Computed values

Crystal	Symmetry	Method	Result
(100)-oriented GaSi₄C₄N surface	C2, No. 5	DFT (r2SCAN)	IP 5.21 eV
(100)-oriented LiScCuAl surface	F4̄3m, No. 216	DFT (r2SCAN)	specific surface energy 1.55 J/m^2